Q: What does HSE06 give for NiMoH6 [R-3m] (remark: without LO-TO splitting)?
A: The maximum zone-center phonon frequency (no LO-TO splitting) is 1706 cm-1.

Q: What does MACE-MPA-0 (machine-learned potential) give for Bi2HfSb [Cmc2_1, #36]?
A: The isotropic shear modulus μ (Hill approximation) is 25.73 GPa, the Young's modulus (Voigt–Reuss–Hill average) is 68.95 GPa, the Voigt-Reuss-Hill Poisson ratio ν_VRH is 0.340, the polycrystalline P-wave velocity is 3.083 km/s, the S-wave velocity of the polycrystalline material is 1.519 km/s and the Debye temperature from elastic wave velocities is 169.8 K.

Q: What does OFR2 give for In3Ir2RhZr3 [P-62m, #189] (in the Zr3Ir2RhAl3 lattice)?
A: The calculated energy gap is 0.00 eV.

Task: estimate the HSE06+D3(BJ) result for FeMnSe2 [P-4m2, #115].
Answer: net spin moment 1.74 μB per atom

Task: estimate the PBEsol result for Fe3Ti2W [P4/mmm, #123].
Answer: S-wave velocity of the polycrystalline material 2.966 km/s and Debye temperature from elastic wave velocities 425.0 K

Task: estimate the PBEsol result for LiZn2GaO4 [I-42m].
Answer: ΔE_f -1.79 eV/atom

Q: What does PBEsol+U+SOC give for InCdTiCl6 [P312]?
A: The calculated energy gap is 0.00 eV.

Task: estimate the HISS result for CrMn3Nb2Ni6 [C2/m, #12] (in the Nb2CrMn3Ru6 lattice).
Answer: net spin moment 1.41 μB per atom